formula & symmetry & system & functional & remark & result \\
\hline
beta-TaON & P21/c & - & r²SCAN & - & heat of formation -2.2 eV/atom \\
Al$_{4}$Sc$_{9}$N$_{6}$ & Cmcm & - & r²SCAN & - & magnetic moment 0.0 Bohr magnetons per atom \\
Mn$_{2}$O$_{5}$As & Pnnm & - & r2SCAN+U & - & max. atomic moment 3.93 μ_B; spontaneous magnetization 0.00 T; energy by which FM order is favored over the best competing order -5 meV per magnetic atom \\
Mg9PtAu8Sn9 & I-4m2 & - & r²SCAN & - & heat of formation -0.5 eV/atom \\
Ir$_{3}$RuTe$_{8}$ & P$\bar{3}$m1 & - & r²SCAN & - & compression modulus 51 GPa \\
CuMg8Ni15O24 & Cm & - & r2SCAN+U & the magnetic order is undecided & max. atomic moment 1.67 μ_B; spontaneous magnetization 0.03 T \\
TiGeAs(110) surface & P4/nmm & - & r²SCAN & - & E$_{surf}$ 1.1 J/m² \\
Th$_{5}$Y$_{5}$La$_{5}$H$_{4}$O$_{20}$F$_{6}$ & Cm & - & HSE & - & magnetic moment 0.0 Bohr magnetons per atom \\
Hf$_{3}$GeSi$_{5}$(331) surface & Cmcm & - & r²SCAN & - & work function φ 4.4 eV \\
TiHf$_{8}$ScN$_{12}$ & P2/m & - & r²SCAN & - & volumetric mass density 10.33 g/cm^3; E$_{compound}$ − E$_{competing}$ phases 19 meV/atom; cohesive energy (E$_{coh}$) 7.24 eV/atom; Fermi-level density of states 0.18 per eV per atom \\
MgAl2Sb4I8 & P-3m1 & - & r2SCAN+rVV10 & - & heat of formation -0.6 eV/atom \\
Co2Rh & I4/mmm & - & r²SCAN & - & magnetic moment 1.7 Bohr magnetons per atom \\
AgInGeS4 & No. 82 & Ga atom occupying a Ge lattice site & the study of a defect (r2SCAN, against HSE06's band edges) & - & defect formation energy at mid-gap under the most favorable growth conditions 0.51 eV \\
Fe2(SeO3)2(SeO4) & C2/c & - & r2SCAN+U & - & max. atomic moment 3.94 μ_B; spontaneous magnetization 0.00 T; energy by which FM order is favored over the best competing order -30 meV per magnetic atom \\
CsTaWN4 & I-4 & - & r2SCAN+rVV10 & - & volumetric mass density 5.66 g/cm^3; E$_{compound}$ − E$_{competing}$ phases 47 meV/atom; cohesive energy (E$_{coh}$) 6.10 eV/atom \\
Sn$_{3}$Zr$_{9}$C$_{8}$(0001) surface & R$\bar{3}$m & - & r²SCAN & on (0001), next to Sn & r2SCAN E$_{act}$ for surface dissociation of H$_{2}$O (gas-phase initial state) 0.40 eV; r2SCAN E$_{act}$ for H$_{2}$O_ads dissociation 0.67 eV; r²SCAN transition state energy for dissociative chemisorption of H$_{2}$O 0.4 eV; adsorption energy ΔE$_{ads}$ of H$_{2}$O dissociated into neighboring fragments, calculated with r2SCAN -0.29 eV \\